{"compound": "tetragonal SrAu4Cd2", "space_group": "I4/mmm", "method": "DFT-r2SCAN", "compression modulus [GPa]": 87}
{"compound": "tetragonal PrAgAs2(112)", "space_group": "P4/nmm", "method": "DFT-r2SCAN", "remark": "on (112), nearest to Ag and As", "r2SCAN H2* dissociation barrier [eV]": 0.73, "r²SCAN barrier height E_b for dissociative chemisorption of gaseous H2 [eV]": 0.558, "E_ads(dissociated H2, adjacent fragments, r2SCAN) [eV]": -0.53, "r²SCAN transition state energy for dissociative chemisorption of H2 [eV]": 0.56}
{"compound": "Sr10O(PO4)6", "space_group": "P3", "method": "DFT-r2SCAN", "density ρ [g/cm3]": 4.06, "ΔE vs. competing phases [meV atom⁻¹]": 14, "atomization energy per atom [eV atom⁻¹]": 5.80}
{"compound": "maricite-type AgMnVO4", "method": "r2SCAN+rVV10", "compression modulus [GPa]": 109}